{"compound": "Ta3VO10", "space_group": "Pm", "system": "-3% uniaxial strain along [010]", "method": "DFT (PBE)", "cell volume per atom [A^3/atom]": 13.6}
{"compound": "orthorhombic NiBiO3", "system": "+1% (001) biaxial strain", "method": "CHGNet 0.3.0 (machine-learned potential)", "cell volume per atom [A^3/atom]": 11.9}